Relaxed structures from a DFT study of an O vacancy near the interface of amorphous SiO2 on monolayer MoS2

They can include metastable forms and reference structures, such as a clean host or a free molecule. Learned potentials proposed many of the starting structures, and made any amorphous part.

A reaction's end (H11Mo16NO85S32Si41), relaxed in r2SCAN+rVV10:
186
Lattice="12.6898 0 0 0 10.9897 0 0 0 22.2049" pbc="T T T"
S 1.042 0.14 1.485
S 4.222 0.139 1.475
S 7.397 0.141 1.491
S 10.563 0.138 1.494
S 2.631 2.895 1.472
S 5.818 2.892 1.479
S 8.982 2.886 1.491
S 12.146 2.889 1.482
S 1.043 5.644 1.48
S 4.224 5.638 1.483
S 7.388 5.626 1.504
S 10.566 5.637 1.495
S 2.638 8.384 1.506
S 5.812 8.385 1.485
S 8.982 8.398 1.494
S 12.137 8.384 1.498
Mo 1.047 1.973 3.033
Mo 4.227 1.975 3.021
Mo 7.395 1.972 3.047
Mo 10.566 1.971 3.048
Mo 2.634 4.728 3.033
Mo 5.802 4.716 3.048
Mo 12.158 4.72 3.042
Mo 1.04 7.468 3.048
Mo 4.229 7.465 3.043
Mo 7.398 7.47 3.041
Mo 10.56 7.474 3.05
Mo 2.636 10.227 3.044
Mo 5.807 10.219 3.043
Mo 8.98 4.714 3.051
Mo 8.977 10.216 3.057
Mo 12.151 10.216 3.05
S 7.386 0.145 4.61
S 10.565 0.139 4.607
S 1.05 0.15 4.603
S 4.221 0.162 4.586
S 2.646 2.889 4.57
S 5.802 2.883 4.599
S 8.979 2.883 4.608
S 12.158 2.888 4.593
S 1.05 5.636 4.601
S 4.216 5.635 4.6
S 7.391 5.635 4.604
S 10.569 5.635 4.593
S 2.636 8.389 4.597
S 5.814 8.383 4.594
S 8.971 8.382 4.607
S 12.149 8.385 4.611
H 1.724 2.939 6.825
H 10.858 6.371 6.788
H 4.454 8.764 6.974
H 11.062 1.502 7.161
O 4.498 9.678 7.268
H 0.278 3.523 7.424
N 1.183 3.144 7.65
O 10.688 3.925 7.7
O 10.893 6.554 7.74
O 9.618 9.027 7.735
H 10.198 8.248 7.784
O 7.111 9.747 7.925
O 8.858 1.987 8.243
Si 10.425 2.372 8.155
Si 5.593 10.048 8.402
Si 10.671 5.23 8.67
Si 8.341 9.032 8.711
O 5.354 0.613 8.762
O 3.122 2.018 9.049
H 8.433 1.971 9.107
Si 1.556 2.402 9.111
O 7.938 7.54 9.194
O 9.213 5.264 9.377
O 0.739 1.005 9.454
O 5.524 3.081 9.527
Si 4.607 1.758 9.61
O 11.163 2.28 9.617
O 6.492 5.428 9.573
O 11.872 5.151 9.738
O 5.403 9.136 9.72
Si 7.922 6.107 9.894
O 8.616 9.857 10.075
Si 12.044 1.096 10.291
O 1.142 3.412 10.337
Si 5.451 4.468 10.348
O 3.937 5.015 10.301
O 11.094 10.765 10.295
O 1.55 6.009 10.445
Si 0.457 4.836 10.675
O 3.622 7.552 10.736
Si 4.484 8.86 11
Si 9.622 10.698 10.979
O 8.995 1.222 11.115
Si 3.031 6.108 11.067
O 4.527 1.443 11.196
O 3.452 10.08 11.251
O 7.995 6.06 11.516
O 12.431 1.407 11.841
O 5.776 4.337 11.939
O 10.463 5.988 12.031
Si 3.733 0.414 12.148
O 9.091 3.638 12.182
O 0.065 4.931 12.266
O 5.474 8.709 12.281
Si 8.552 2.124 12.396
Si 9.07 5.258 12.41
O 0.702 10.006 12.442
O 6.935 2.125 12.482
O 9.705 10.076 12.482
O 2.33 1.075 12.582
O 3.009 5.882 12.682
Si 0.791 0.61 12.771
O 12.482 7.552 12.757
Si 11.813 6.09 12.912
Si 5.992 3.269 13.122
Si 0.645 8.734 13.436
O 7.275 10.325 13.447
O 4.685 10.942 13.383
Si 5.779 9.743 13.497
O 9.061 1.293 13.71
O 2.162 8.187 13.694
Si 8.832 10.659 13.734
O 4.605 2.726 13.767
O 8.83 5.495 13.979
Si 2.707 6.696 14.047
O 0.382 0.851 14.312
O 6.799 3.898 14.389
O 11.37 5.931 14.469
O 12.682 9.276 14.834
O 1.533 5.998 14.946
O 4.087 6.779 14.911
O 5.63 8.949 14.883
Si 9.876 5.965 15.11
O 9.315 10.006 15.112
Si 4.007 2.828 15.274
O 2.775 3.839 15.273
Si 0.197 10.748 15.494
O 9.29 7.402 15.558
O 3.501 1.383 15.772
Si 4.814 7.912 15.806
Si 6.71 3.65 15.986
Si 1.743 4.81 16.031
Si 9.217 8.858 16.24
O 5.137 3.401 16.3
O 11.67 0.267 16.39
O 7.543 2.32 16.429
O 9.9 4.938 16.357
O 1.531 10.719 16.405
O 0.447 3.926 16.484
O 3.68 8.738 16.618
O 7.333 4.88 16.848
O 5.88 7.347 16.91
Si 2.581 0.815 16.97
O 7.835 9.098 17.078
O 10.515 8.913 17.187
O 2.363 5.431 17.404
O 9.529 1.046 17.596
Si 8.814 4.857 17.556
O 1.804 2.02 17.713
Si 11.105 0.81 17.797
Si 8.3 2.047 17.85
Si 0.53 3.026 17.856
Si 6.642 8.377 17.933
O 3.529 0.038 18.022
Si 3.828 9.437 18.074
O 11.88 2.187 18.169
O 8.906 3.467 18.376
O 9.13 6.095 18.517
O 5.419 9.326 18.491
O 12.648 8.449 18.686
Si 11.145 9.061 18.666
H 6.72 0.741 18.792
O 7.28 1.5 18.977
Si 2.026 5.209 18.993
O 2.723 8.745 19.025
O 11.284 10.663 18.95
O 0.878 4.045 19.067
O 7.377 7.797 19.252
H 3.863 4.048 19.53
Si 8.861 7.228 19.639
Si 1.299 8.158 19.568
O 10.079 8.31 19.644
O 1.465 6.554 19.662
O 3.36 4.813 19.817
O 0.982 8.832 21
O 8.843 6.623 21.13
H 8.09 6.099 21.417
H 1.685 8.824 21.661

A reaction's end (H11Mo16NO85S32Si41), relaxed in r2SCAN+rVV10 under constraints:
186
Lattice="12.6898 0 0 0 10.9897 0 0 0 22.2049" pbc="T T T"
S 0.983 0.263 1.599
S 4.164 0.261 1.577
S 7.343 0.26 1.584
S 10.517 0.261 1.588
S 2.572 3.012 1.583
S 5.76 3.008 1.575
S 8.934 3 1.582
S 12.093 3.001 1.58
S 7.336 5.742 1.583
S 0.99 5.768 1.577
S 4.166 5.757 1.575
S 10.517 5.758 1.581
S 2.58 8.512 1.604
S 5.754 8.508 1.571
S 8.931 8.519 1.573
S 12.089 8.518 1.598
Mo 0.985 2.096 3.146
Mo 4.175 2.092 3.126
Mo 7.343 2.092 3.137
Mo 5.75 4.838 3.136
Mo 8.929 4.833 3.133
Mo 12.102 4.837 3.128
Mo 2.579 4.853 3.133
Mo 0.986 7.592 3.148
Mo 4.174 7.585 3.133
Mo 7.346 7.587 3.119
Mo 10.507 7.597 3.135
Mo 2.583 10.348 3.147
Mo 5.751 10.338 3.136
Mo 8.93 10.339 3.142
Mo 10.514 2.084 3.151
Mo 12.088 10.342 3.164
S 0.995 0.27 4.718
S 4.173 0.276 4.691
S 7.336 0.263 4.7
S 10.504 0.27 4.729
S 2.596 3.018 4.677
S 5.756 3.008 4.692
S 8.926 3.006 4.703
S 12.087 3.006 4.705
S 0.991 5.755 4.698
S 4.168 5.76 4.692
S 7.342 5.757 4.686
S 10.512 5.758 4.674
S 2.585 8.507 4.696
S 5.769 8.496 4.674
S 8.916 8.5 4.688
S 12.086 8.501 4.712
H 10.813 6.358 6.839
H 1.812 2.975 6.91
H 4.507 8.727 6.968
H 0.399 2.115 7.133
O 4.5 9.613 7.339
H 8.552 1.34 7.429
N 1.042 2.811 7.572
H 0.469 3.658 7.61
O 10.724 3.864 7.625
Si 10.599 2.176 7.813
O 10.895 6.491 7.797
H 10.246 8.219 7.839
O 9.665 8.997 7.779
O 7.143 9.693 7.928
O 9.002 1.838 8.118
Si 5.632 9.993 8.43
Si 10.656 5.106 8.643
Si 8.37 8.974 8.73
O 5.386 0.569 8.754
O 3.149 1.968 8.974
Si 1.597 2.224 9.222
O 7.978 7.468 9.169
O 11.237 2.163 9.421
O 9.21 5.157 9.373
O 0.785 0.858 9.492
O 5.505 3.067 9.478
O 6.49 5.406 9.549
Si 4.648 1.72 9.585
O 11.884 5.025 9.707
O 5.471 9.12 9.777
Si 7.944 6.036 9.874
O 8.595 9.785 10.109
Si 11.994 1.006 10.225
O 1.211 3.389 10.258
Si 5.452 4.446 10.315
O 3.934 4.997 10.256
O 11.09 10.655 10.298
O 1.547 5.961 10.402
Si 0.459 4.79 10.656
O 3.609 7.538 10.675
Si 3.031 6.091 11.023
Si 4.483 8.828 11.003
Si 9.614 10.64 10.987
O 9.061 1.175 11.126
O 4.489 1.434 11.165
O 3.452 10.059 11.213
O 8.009 6.001 11.498
O 12.407 1.38 11.765
O 5.76 4.305 11.903
O 10.485 5.925 12.006
Si 3.711 0.391 12.119
O 9.112 3.59 12.196
O 0.089 4.872 12.246
O 5.403 8.649 12.329
O 6.938 2.093 12.419
Si 8.562 2.076 12.369
Si 9.086 5.207 12.397
O 0.683 9.969 12.391
O 2.294 1.048 12.523
O 9.684 10.022 12.498
O 3.012 5.874 12.636
Si 0.751 0.576 12.712
O 12.504 7.496 12.713
Si 11.829 6.039 12.892
Si 6.005 3.233 13.08
Si 0.638 8.7 13.392
O 7.242 10.268 13.448
O 4.66 10.929 13.354
Si 5.736 9.715 13.513
O 9.015 1.252 13.713
O 4.617 2.695 13.729
O 2.16 8.17 13.66
Si 8.8 10.619 13.734
O 8.85 5.472 13.964
Si 2.708 6.678 14.01
O 0.33 0.819 14.249
O 6.818 3.864 14.341
O 11.388 5.901 14.449
O 12.664 9.242 14.784
O 1.534 5.964 14.895
O 4.084 6.755 14.877
O 5.555 8.972 14.923
Si 9.893 5.944 15.095
O 9.284 9.984 15.121
Si 4.022 2.809 15.237
O 2.772 3.8 15.219
Si 0.19 10.716 15.44
O 9.305 7.38 15.539
O 3.54 1.361 15.747
Si 4.779 7.874 15.814
Si 6.723 3.636 15.943
Si 1.745 4.775 15.981
Si 9.209 8.826 16.238
O 5.144 3.412 16.252
O 1.559 10.687 16.296
O 11.692 0.224 16.377
O 7.536 2.299 16.397
O 0.448 3.893 16.436
O 9.924 4.929 16.353
O 3.622 8.634 16.656
O 7.354 4.864 16.801
Si 2.59 0.774 16.912
O 5.867 7.306 16.893
O 7.823 9.047 17.078
O 10.509 8.887 17.182
O 2.374 5.394 17.348
O 9.533 1.025 17.542
Si 8.822 4.838 17.538
O 1.791 1.967 17.648
Si 11.104 0.783 17.769
Si 8.302 2.021 17.811
Si 0.533 2.989 17.807
Si 6.622 8.332 17.926
O 3.513 10.979 17.976
O 11.877 2.164 18.13
Si 3.798 9.389 18.083
O 8.903 3.439 18.345
O 9.119 6.065 18.52
O 5.395 9.279 18.479
O 12.631 8.436 18.705
Si 11.127 9.042 18.666
H 6.736 0.699 18.756
O 7.289 1.463 18.939
Si 2.038 5.175 18.938
O 11.263 10.648 18.936
O 0.902 4 19.016
O 2.695 8.75 19.073
O 7.35 7.753 19.248
H 3.897 4.044 19.471
O 1.46 6.513 19.601
Si 8.84 7.201 19.64
Si 1.278 8.117 19.584
O 10.051 8.293 19.635
O 3.379 4.799 19.76
O 0.946 8.713 21.045
O 8.826 6.617 21.139
H 8.057 6.134 21.455
H 1.643 8.709 21.712

A reaction's end (H11Mo16NO85S32Si41), relaxed in r2SCAN+rVV10:
186
Lattice="12.6898 0 0 0 10.9897 0 0 0 22.2049" pbc="T T T"
S 1.06 0.103 1.516
S 4.239 0.102 1.508
S 7.414 0.104 1.523
S 10.581 0.101 1.524
S 2.649 2.858 1.503
S 5.833 2.857 1.51
S 8.999 2.85 1.521
S 12.165 2.852 1.511
S 1.062 5.608 1.509
S 4.242 5.602 1.514
S 7.405 5.591 1.534
S 10.582 5.602 1.523
S 2.657 8.348 1.537
S 5.829 8.35 1.516
S 12.155 8.348 1.529
S 8.999 8.362 1.525
Mo 1.065 1.937 3.064
Mo 4.244 1.938 3.053
Mo 7.411 1.936 3.075
Mo 10.585 1.934 3.077
Mo 2.651 4.692 3.064
Mo 5.819 4.681 3.079
Mo 8.997 4.68 3.081
Mo 12.175 4.685 3.069
Mo 1.058 7.431 3.078
Mo 4.246 7.429 3.075
Mo 7.416 7.434 3.072
Mo 10.578 7.438 3.079
Mo 2.654 10.19 3.076
Mo 5.823 10.182 3.076
Mo 8.996 10.18 3.088
Mo 12.169 10.179 3.082
S 1.068 0.114 4.635
S 4.237 0.125 4.619
S 7.405 0.109 4.64
S 10.583 0.103 4.638
S 5.819 2.848 4.629
S 8.997 2.847 4.636
S 2.662 2.852 4.603
S 12.175 2.853 4.621
S 1.067 5.599 4.63
S 4.233 5.599 4.632
S 7.408 5.6 4.635
S 10.587 5.599 4.621
S 5.832 8.346 4.626
S 8.99 8.345 4.638
S 12.167 8.349 4.641
S 2.653 8.352 4.629
H 1.678 2.958 6.841
H 10.855 6.397 6.804
H 4.48 8.692 7.083
H 11.087 1.523 7.173
O 4.529 9.627 7.295
H 0.247 3.568 7.448
H 8.314 1.81 7.547
N 1.151 3.183 7.67
O 10.673 3.945 7.709
O 10.888 6.575 7.755
H 10.196 8.29 7.822
O 9.606 9.063 7.777
O 7.127 9.818 7.989
Si 10.414 2.387 8.154
O 8.846 2.014 8.32
Si 5.59 10.07 8.439
O 5.301 0.638 8.737
Si 10.653 5.25 8.682
Si 8.336 9.054 8.766
O 3.078 2.029 9.055
Si 1.518 2.428 9.128
O 7.9 7.554 9.188
O 9.194 5.294 9.377
O 0.696 1.034 9.462
O 5.468 3.11 9.503
Si 4.569 1.78 9.606
O 11.109 2.283 9.626
O 6.47 5.441 9.566
O 11.851 5.166 9.752
O 5.407 9.184 9.773
Si 7.896 6.121 9.896
O 8.626 9.819 10.158
Si 12.006 1.114 10.309
Si 5.424 4.485 10.341
O 3.915 5.05 10.302
O 11.086 10.765 10.335
O 1.118 3.437 10.357
O 1.528 6.037 10.456
Si 0.436 4.863 10.692
O 3.601 7.585 10.731
Si 4.462 8.886 11.031
Si 9.62 10.703 11.038
Si 3.012 6.14 11.07
O 9.012 1.218 11.176
O 4.503 1.462 11.192
O 3.426 10.103 11.275
O 7.969 6.072 11.518
O 12.409 1.445 11.853
O 5.75 4.346 11.929
O 10.435 6.008 12.038
Si 3.713 0.444 12.16
O 9.069 3.656 12.212
O 0.044 4.967 12.282
O 5.43 8.719 12.325
Si 8.534 2.137 12.415
Si 9.043 5.276 12.419
O 6.914 2.138 12.489
O 0.677 10.042 12.451
O 9.712 10.092 12.55
O 2.309 1.107 12.596
O 2.996 5.92 12.686
Si 0.768 0.644 12.783
O 12.451 7.587 12.757
Si 11.784 6.125 12.92
Si 5.972 3.286 13.118
Si 0.616 8.766 13.439
O 4.673 10.978 13.391
Si 5.755 9.77 13.523
O 7.259 10.33 13.465
O 2.132 8.217 13.698
O 9.017 1.323 13.756
O 4.581 2.75 13.765
Si 8.809 10.688 13.774
O 8.8 5.535 13.986
Si 2.684 6.729 14.052
O 0.356 0.882 14.325
O 6.772 3.927 14.384
O 11.34 5.976 14.478
O 12.656 9.304 14.841
O 1.509 6.024 14.945
O 4.06 6.816 14.922
O 5.591 8.997 14.922
Si 9.845 6.006 15.116
O 9.272 10.05 15.167
Si 3.983 2.855 15.272
O 2.744 3.859 15.268
Si 0.174 10.775 15.503
O 9.254 7.439 15.57
O 3.484 1.409 15.777
Si 4.78 7.943 15.829
Si 6.683 3.683 15.982
Si 1.717 4.834 16.027
O 5.109 3.437 16.297
Si 9.183 8.884 16.272
O 11.649 0.283 16.409
O 7.513 2.354 16.433
O 9.874 4.977 16.363
O 1.511 10.745 16.409
O 0.42 3.953 16.485
O 3.639 8.753 16.649
O 7.305 4.915 16.844
O 5.845 7.373 16.933
Si 2.56 0.842 16.973
O 7.805 9.114 17.122
O 10.486 8.926 17.215
O 2.342 5.454 17.399
O 9.505 1.086 17.598
Si 8.783 4.894 17.557
O 1.782 2.049 17.711
Si 11.078 0.838 17.808
Si 8.274 2.084 17.852
Si 0.507 3.053 17.857
O 3.505 0.069 18.03
Si 6.604 8.397 17.965
Si 3.793 9.466 18.097
O 11.86 2.213 18.177
O 8.874 3.505 18.38
O 9.094 6.133 18.521
O 5.382 9.348 18.52
O 12.608 8.482 18.735
Si 11.104 9.091 18.696
H 6.694 0.777 18.789
O 7.256 1.532 18.98
Si 2.005 5.235 18.988
O 11.24 10.695 18.969
O 0.857 4.072 19.067
O 2.683 8.793 19.056
O 7.331 7.811 19.287
H 3.869 4.104 19.488
Si 1.268 8.182 19.596
O 1.444 6.579 19.659
Si 8.823 7.251 19.657
O 10.032 8.344 19.673
O 3.344 4.841 19.808
O 0.966 8.826 21.047
O 8.817 6.627 21.142
H 8.077 6.074 21.411
H 1.69 8.827 21.684

A reaction's end (H11Mo16NO85S32Si41), relaxed in r2SCAN+rVV10:
186
Lattice="12.6898 0 0 0 10.9897 0 0 0 22.2049" pbc="T T T"
S 0.864 0.142 1.515
S 4.039 0.147 1.519
S 7.208 0.143 1.518
S 10.384 0.139 1.513
S 2.455 2.897 1.514
S 5.624 2.889 1.52
S 8.796 2.884 1.511
S 11.968 2.89 1.498
S 0.873 5.647 1.508
S 4.038 5.636 1.521
S 7.202 5.626 1.521
S 10.382 5.638 1.507
S 2.465 8.387 1.548
S 5.623 8.387 1.518
S 8.798 8.395 1.511
S 11.958 8.385 1.524
Mo 0.865 1.981 3.063
Mo 4.039 1.977 3.074
Mo 7.212 1.974 3.075
Mo 10.386 1.973 3.066
Mo 2.452 4.725 3.076
Mo 5.621 4.717 3.079
Mo 8.801 4.715 3.066
Mo 11.97 4.727 3.052
Mo 0.861 7.47 3.076
Mo 4.046 7.462 3.083
Mo 7.217 7.468 3.062
Mo 10.374 7.466 3.069
Mo 2.455 10.228 3.079
Mo 5.624 10.221 3.077
Mo 8.796 10.216 3.073
Mo 11.966 10.22 3.077
S 7.212 0.144 4.635
S 10.376 0.144 4.627
S 0.867 0.157 4.625
S 4.039 0.153 4.635
S 2.446 2.891 4.63
S 5.625 2.887 4.636
S 8.804 2.887 4.629
S 11.97 2.911 4.597
S 0.855 5.637 4.629
S 4.038 5.633 4.639
S 7.217 5.636 4.625
S 10.382 5.629 4.617
S 2.45 8.389 4.635
S 5.64 8.378 4.619
S 8.79 8.381 4.623
S 11.958 8.38 4.628
H 4.819 8.605 6.957
H 0.218 9.398 6.956
O 11.764 1.404 7.085
H 11.839 6.601 7.149
H 12.107 0.452 7.298
O 4.546 9.384 7.45
H 10.089 8.073 7.635
O 11.302 3.948 7.7
O 9.637 8.934 7.703
N 12.566 9.967 7.722
O 11.126 6.594 7.796
O 7.146 9.765 8
Si 12.053 2.562 8.147
H 11.729 9.525 8.091
H 0.584 9.971 8.449
Si 5.614 10.037 8.476
O 5.18 0.599 8.613
Si 10.947 5.211 8.662
Si 8.378 8.974 8.716
O 3.005 2.131 8.828
O 7.971 7.462 9.13
Si 1.451 2.364 9.241
O 9.41 5.237 9.176
O 5.447 3.057 9.388
O 6.686 5.248 9.444
Si 4.473 1.78 9.452
O 11.392 2.214 9.643
Si 8.083 5.992 9.763
O 0.92 0.899 9.86
O 12.024 5.153 9.863
O 5.554 9.366 9.945
O 8.755 9.75 10.078
Si 5.549 4.42 10.239
O 4.09 5.106 10.228
Si 12.108 1.045 10.509
O 1.345 3.465 10.468
O 1.684 6.056 10.489
O 11.194 10.699 10.451
O 3.752 7.61 10.653
Si 0.618 4.876 10.796
O 4.351 1.475 11.04
Si 3.193 6.167 11.041
Si 9.676 10.627 11.035
O 9.088 1.157 11.127
Si 4.527 8.925 11.093
O 3.411 10.073 11.331
O 8.159 5.956 11.381
O 5.873 4.275 11.828
O 10.582 5.908 12.042
Si 3.706 0.469 12.122
O 12.381 1.448 12.06
O 9.168 3.58 12.208
O 6.98 2.069 12.424
Si 8.604 2.069 12.378
O 0.229 4.997 12.38
Si 9.169 5.203 12.382
O 5.409 8.698 12.438
O 9.679 10.002 12.539
O 0.717 10.06 12.532
O 2.34 1.127 12.669
O 3.201 5.95 12.659
O 12.497 7.602 12.783
Si 0.816 0.653 12.913
Si 6.053 3.239 13.046
Si 11.888 6.116 12.967
O 4.754 0.077 13.304
Si 0.69 8.753 13.478
O 7.275 10.292 13.546
Si 5.745 9.808 13.578
O 9.074 1.262 13.722
O 4.642 2.738 13.678
O 2.213 8.199 13.669
Si 8.836 10.634 13.786
O 8.868 5.534 13.926
Si 2.794 6.723 14.025
O 6.854 3.87 14.317
O 0.463 0.855 14.467
O 11.393 5.993 14.509
O 1.601 5.991 14.876
O 4.131 6.835 14.945
O 0.079 9.249 14.911
O 5.483 9.135 15.014
Si 9.875 6.001 15.098
Si 4.036 2.808 15.187
O 2.793 3.806 15.178
O 9.347 10.024 15.173
O 9.261 7.421 15.566
Si 0.268 10.707 15.602
O 3.533 1.365 15.708
Si 6.737 3.644 15.919
Si 4.79 7.968 15.887
Si 1.791 4.791 15.958
O 5.162 3.388 16.211
O 9.889 4.955 16.33
Si 9.223 8.864 16.284
O 7.575 2.326 16.39
O 0.488 3.925 16.436
O 11.719 0.187 16.48
O 1.603 10.693 16.508
O 7.326 4.888 16.785
O 3.631 8.669 16.776
O 5.912 7.399 16.93
Si 2.66 0.836 16.963
O 7.849 9.134 17.127
O 10.515 8.88 17.237
O 2.442 5.401 17.319
Si 8.794 4.883 17.523
O 9.58 1.105 17.583
O 1.886 2.062 17.674
Si 11.137 0.814 17.842
Si 8.32 2.069 17.82
Si 0.589 3.041 17.821
O 3.644 0.098 18.008
Si 6.657 8.411 17.982
O 11.962 2.177 18.17
Si 3.841 9.485 18.164
O 8.885 3.501 18.357
O 9.101 6.128 18.478
O 5.434 9.343 18.559
H 6.722 0.755 18.726
O 12.663 8.503 18.708
Si 11.141 9.067 18.714
O 7.298 1.496 18.932
Si 2.097 5.232 18.912
O 0.933 4.084 19.013
O 11.234 10.673 19.012
O 2.707 8.927 19.17
O 7.389 7.821 19.297
H 3.909 4.054 19.491
O 1.559 6.604 19.536
Si 1.307 8.195 19.595
O 3.424 4.841 19.749
Si 8.865 7.216 19.654
O 10.098 8.282 19.693
O 8.838 6.552 21.119
O 0.903 8.707 21.069
H 8.055 6.071 21.403
H 1.587 8.695 21.75

A reaction's end (H11Mo16NO85S32Si41), relaxed in r2SCAN+rVV10:
186
Lattice="12.6898 0 0 0 10.9897 0 0 0 22.2049" pbc="T T T"
S 0.846 0.233 1.424
S 4.016 0.235 1.418
S 7.187 0.231 1.423
S 10.361 0.227 1.423
S 2.429 2.99 1.416
S 5.608 2.983 1.422
S 8.777 2.979 1.419
S 11.952 2.988 1.418
S 0.849 5.737 1.426
S 4.019 5.726 1.431
S 7.181 5.716 1.441
S 10.373 5.728 1.431
S 5.606 8.473 1.427
S 8.78 8.481 1.426
S 11.943 8.471 1.433
S 2.447 8.473 1.462
Mo 0.851 2.068 2.975
Mo 4.017 2.07 2.969
Mo 7.192 2.062 2.98
Mo 10.363 2.066 2.971
Mo 2.432 4.814 2.986
Mo 5.6 4.806 2.99
Mo 8.784 4.807 2.981
Mo 11.952 4.822 2.981
Mo 0.843 7.561 2.992
Mo 4.029 7.552 2.993
Mo 7.198 7.559 2.978
Mo 10.359 7.559 2.987
Mo 2.436 10.319 2.988
Mo 5.602 10.311 2.981
Mo 8.768 10.303 2.983
Mo 11.951 10.305 2.982
S 0.848 0.24 4.539
S 7.183 0.234 4.543
S 10.352 0.226 4.524
S 4.018 0.254 4.529
S 2.434 2.979 4.537
S 5.603 2.972 4.54
S 8.779 2.976 4.537
S 11.955 2.994 4.516
S 0.845 5.731 4.547
S 7.195 5.724 4.539
S 10.36 5.725 4.539
S 2.438 8.481 4.546
S 5.618 8.473 4.532
S 8.77 8.473 4.541
S 11.944 8.476 4.548
S 4.019 5.721 4.55
H 11.444 1.46 6.337
H 4.531 9.03 6.79
O 4.585 9.905 7.183
N 11.683 1.406 7.327
H 11.82 6.651 7.391
H -0.001 1.86 7.486
H 11.737 0.418 7.579
O 10.933 6.523 7.741
H 10.11 8.148 7.695
O 9.632 8.994 7.743
O 10.686 3.854 7.812
O 7.142 9.782 7.997
O 9.141 1.654 8.198
Si 10.573 2.354 8.381
Si 5.606 10.082 8.426
Si 10.727 5.221 8.71
Si 8.368 9.031 8.745
H 8.488 1.675 8.907
Si 1.528 2.334 8.93
O 5.441 0.6 8.96
O 3.142 1.954 9.073
O 7.93 7.55 9.222
O 9.257 5.319 9.362
O 0.79 0.907 9.603
O 5.521 3.093 9.576
O 6.55 5.397 9.617
O 5.265 9.012 9.588
Si 4.598 1.77 9.694
O 11.94 5.137 9.748
O 11.236 2.289 9.843
Si 7.955 6.118 9.924
O 8.702 9.833 10.105
O 1.22 3.377 10.272
Si 5.49 4.469 10.41
O 4.008 5.088 10.36
O 11.153 10.772 10.394
Si 12.15 1.074 10.474
O 1.589 5.985 10.485
Si 0.531 4.764 10.676
O 3.573 7.591 10.936
Si 4.499 8.879 10.988
Si 9.669 10.683 11.042
O 9.007 1.191 11.158
Si 3.047 6.104 11.153
O 4.525 1.533 11.303
O 3.529 10.144 11.256
O 8.053 6.066 11.541
O 12.492 1.384 12.023
O 5.815 4.319 12.002
O 10.515 5.946 12.047
Si 3.79 0.435 12.22
O 9.108 3.62 12.192
O 5.615 8.792 12.17
O 0.11 4.865 12.268
Si 8.579 2.105 12.435
Si 9.112 5.239 12.432
O 6.965 2.097 12.546
O 9.746 10.054 12.539
O 0.763 9.965 12.558
O 2.392 1.037 12.738
O 2.999 5.8 12.756
O 12.539 7.497 12.812
Si 0.865 0.562 12.919
Si 11.871 6.027 12.925
Si 6.02 3.243 13.184
O 4.752 10.912 13.429
Si 0.69 8.671 13.524
Si 5.852 9.718 13.483
O 7.337 10.323 13.533
O 9.121 1.289 13.749
O 4.64 2.696 13.846
O 2.2 8.116 13.792
Si 8.894 10.655 13.795
O 8.865 5.474 13.999
Si 2.723 6.613 14.126
O 0.45 0.784 14.459
O 6.836 3.863 14.453
O 11.415 5.857 14.479
O 5.677 8.813 14.797
O 0.036 9.199 14.931
O 1.551 5.924 15.034
O 4.109 6.682 14.978
Si 9.925 5.929 15.124
O 9.395 9.999 15.166
Si 4.051 2.77 15.359
O 2.826 3.789 15.388
O 9.367 7.381 15.566
Si 0.249 10.661 15.613
O 3.529 1.324 15.845
Si 4.868 7.849 15.797
Si 6.763 3.59 16.046
Si 1.775 4.749 16.13
Si 9.263 8.827 16.266
O 5.199 3.315 16.381
O 9.938 4.899 16.368
O 11.719 0.183 16.503
O 7.621 2.269 16.475
O 1.579 10.635 16.532
O 0.487 3.853 16.586
O 3.772 8.738 16.596
O 7.38 4.821 16.913
O 5.933 7.297 16.908
Si 2.628 0.753 17.058
O 7.858 9.062 17.066
O 10.52 8.865 17.262
O 2.381 5.389 17.5
Si 8.876 4.807 17.586
O 9.579 0.976 17.696
O 1.856 1.955 17.811
Si 11.154 0.736 17.903
Si 8.364 2.005 17.906
Si 6.689 8.323 17.935
Si 0.578 2.956 17.958
Si 3.885 9.374 18.084
O 3.593 10.968 18.096
O 11.934 2.11 18.277
O 8.993 3.421 18.41
O 9.211 6.043 18.543
O 5.466 9.248 18.524
O 12.684 8.362 18.67
Si 11.186 8.987 18.724
H 6.744 0.752 18.85
O 7.321 1.498 19.033
O 2.767 8.637 18.989
O 11.33 10.581 19.049
Si 2.052 5.162 19.089
O 0.921 3.981 19.168
O 7.442 7.745 19.243
H 3.896 4.014 19.628
Si 1.334 8.107 19.565
Si 8.908 7.164 19.664
O 10.143 8.226 19.72
O 1.483 6.508 19.757
O 3.392 4.779 19.914
O 1.003 8.875 20.946
O 8.818 6.545 21.147
H 8.011 6.086 21.402
H 1.685 8.886 21.628
